Calculated properties

We ran GFN1-xTB (tight binding) on iridium (+0.75% biaxial strain in the (111) plane) and found that its strain energy per atom is 2.330 meV per atom and its average in-plane stress (tensile positive) is 2.789 GPa.
We ran PBEsol on ScInAl4N6 in Cm (+1.5% biaxial strain in the (010) plane) and found that its strain energy per atom is 4.608 meV per atom and its average in-plane stress (tensile positive) is 4.556 GPa.
When a two-dimensional crystal of AlNbAs2Br2 (-0.8% biaxial strain in its plane) is calculated with MACE-MPA-0+D3(BJ) (machine-learned potential), the strain energy per atom is 0.446 meV per atom and the mean in-plane stress (σxx + σyy)/2 (negative in compression) is -0.250 N/m.
We ran MACE-MPA-0 (machine-learned potential) on a two-dimensional crystal of WMoTe4 (+1.2% biaxial strain in its plane) and found that its strain energy per atom is 3.312 meV per atom and its mean in-plane stress (σxx + σyy)/2 (negative in compression) is 1.159 N/m.
We ran SevenNet-l3i5 (machine-learned potential) on Sc2GaAlO6 in P-6m2 (-1.5% uniaxial strain along [1-100]) and found that its strain energy per atom is 1.497 meV per atom and its applied uniaxial stress (σ > 0 for tension) is -2.902 GPa.
We ran MACE-MPA-0 (machine-learned potential) on Ti6CN5 in C2/m (+2% biaxial strain in the (100) plane, other dimensions held) and found that its strain energy per atom is 14.72 meV per atom and its average in-plane stress (tensile positive) is 11.80 GPa.
When lithium hexafluoroarsenate(V) in R-3 (+2% biaxial strain in the (10-10) plane) is calculated with CHGNet 0.3.0+D3(BJ) (machine-learned potential), the strain energy per atom is 1.455 meV per atom and the average in-plane stress (tensile positive) is 0.952 GPa.
When B2 CuPd in Pm-3m (-2% biaxial strain in the (001) plane) is calculated with SevenNet-0 (machine-learned potential), the strain energy per atom is -0.862 meV per atom and the average in-plane stress (tensile positive) is 0.515 GPa.
When lithium magnesium nitride in Pnma (-4.5% biaxial strain in the (100) plane, other dimensions held) is calculated with PET-MAD-S 1.6 (machine-learned potential), the strain energy per atom is 36.80 meV per atom and the average in-plane stress (tensile positive) is -14.22 GPa.
When RbNaCO3 in P3m1 (-0.5% uniaxial strain along [0001]) is calculated with PBEsol, the strain energy per atom is 0.062 meV per atom and the applied uniaxial stress (σ > 0 for tension) is -0.155 GPa.
When TaO2F in P42/mmc (-2.4% biaxial strain in the (100) plane) is calculated with PET-MAD-S 1.6 (machine-learned potential), the strain energy per atom is 33.37 meV per atom and the average in-plane stress (tensile positive) is -15.89 GPa.
We ran PET-OMAD-S (machine-learned potential) on monoclinic disodium carbonate (+3% biaxial strain in the (001) plane, other dimensions held) and found that its strain energy per atom is 8.549 meV per atom and its average in-plane stress (tensile positive) is 3.647 GPa.
When PbSi4C5 in R3m (+1% uniaxial strain along [0001], other dimensions held) is calculated with PET-OMat-S (machine-learned potential), the strain energy per atom is 1.562 meV per atom and the applied uniaxial stress (σ > 0 for tension) is 4.134 GPa.
We ran PET-MAD-S 1.6 (machine-learned potential) on ZrTaNb2N4 in Pmm2 (-3% biaxial strain in the (001) plane, other dimensions held) and found that its strain energy per atom is 40.90 meV per atom and its average in-plane stress (tensile positive) is -21.75 GPa.
We ran PET-OMat-S+D3(BJ) (machine-learned potential) on Hf3Zr2S10 in C2/m (+2% uniaxial strain along [010]) and found that its strain energy per atom is 3.235 meV per atom and its applied uniaxial stress (σ > 0 for tension) is 2.418 GPa.
When VSnSe4 in P2/m (-3% uniaxial strain along [010]) is calculated with rVV10 (remark: doubtful), the strain energy per atom is 3.963 meV per atom.
When Ti7V in P-6m2 (+1% biaxial strain in the (0001) plane) is calculated with MACE-MPA-0 (machine-learned potential), the strain energy per atom is 2.267 meV per atom and the average in-plane stress (tensile positive) is 2.172 GPa.
We ran MACE-MPA-0+D3(BJ) (machine-learned potential) on Rb2Pd3Se4 in Fddd (+0.75% biaxial strain in the (001) plane) and found that its strain energy per atom is 0.495 meV per atom and its average in-plane stress (tensile positive) is 0.399 GPa.
When zinc-blende InP in F-43m (+2% biaxial strain in the (001) plane) is calculated with GFN1-xTB (tight binding), the strain energy per atom is 5.024 meV per atom and the average in-plane stress (tensile positive) is 1.504 GPa.
When Sn3GeSi3 in Cm (+0.75% shear strain between [001] and [010]) is calculated with r2SCAN, the strain energy per atom is 0.222 meV per atom and the σ_shear is 0.362 GPa.
We ran MACE-MPA-0 (machine-learned potential) on RhIrO4 in Cmmm (+1.6% uniaxial strain along [001]) and found that its strain energy per atom is 3.023 meV per atom and its applied uniaxial stress (σ > 0 for tension) is 5.512 GPa.
When MgZnSn2O6 in R3 (+2.4% biaxial strain in the (0001) plane, other dimensions held) is calculated with rigid-ion Morse (force field), the strain energy per atom is 15.41 meV per atom and the average in-plane stress (tensile positive) is 8.553 GPa.
We ran PBEsol on ScInAl2N4 in Pm (+1.5% biaxial strain in the (100) plane) and found that its strain energy per atom is 4.767 meV per atom and its average in-plane stress (tensile positive) is 4.060 GPa.
We ran EAM (force field) on Fe2Mo in P63/mmc (+1% biaxial strain in the (10-10) plane) and found that its strain energy per atom is 2.875 meV per atom and its average in-plane stress (tensile positive) is 3.477 GPa.